Crystal	Functional	Electronic dielectric constant	n	Optical anisotropy Δn	Electronic zero-frequency reflectivity R(0)	Clamped-ion polarisability [Å³ per formula unit]
orthorhombic Sc2W3O12	HSE06 hybrid DFT	2.84	1.69	0.026	0.065	28.4